r2SCAN on r2SCAN+rVV10 geometries predicts that a surface Si atom (bonded to 3 O, and to O of the adsorbate; 1.0 Å below the adsorbate-free surface's top heavy atom) beside reacted EtCOOH (split into C3H5O2 (on Si) and H (on O)) on dried amorphous SiO2, with strained, exposed Si and 1.4 free OH per nm² (coverage 0.69 per nm²) (remark: one small patch, and a learned potential made the glass; the surface is metastable, as it has a lower form; other products may be lower) has a Bader charge of Si (ground state) of 3.22 e and a Bader charge of Si (with the core hole, counting its charge) of 3.45 e. r2SCAN on r2SCAN+rVV10 geometries predicts that a surface Si atom (bonded to 3 Si, and to Ru of the adsorbate; 1.3 Å below the adsorbate-free surface's top heavy atom; one of 2 alike) beside the adsorbed product of the step Si-H* + RuCp2 → Si-Ru(C5H5)* + CpH on Si(100)-(2×1), with one H on each dimer atom (coverage 0.85 per nm²) (remark: the product may have lower forms) has a Bader charge of Si (ground state) of 0.04 e, a Bader charge of Si (with the core hole, counting its charge) of -1.29 e and a range of the initial-state Si 2p3/2 shifts over the like atoms (highest less lowest) of 0.06 eV.